Simulation summary

We ran r2SCAN on Al8LaSr3 (space group P3m1) and found that its width of the photon-energy range with hyperbolic dispersion is 0.00 eV and its avg. Im ε_inter for λ from 800 to 2500 nm is 42.
When La2YP3 (space group I4/mmm) is calculated with r2SCAN+rVV10, the incompressibility is 81 GPa.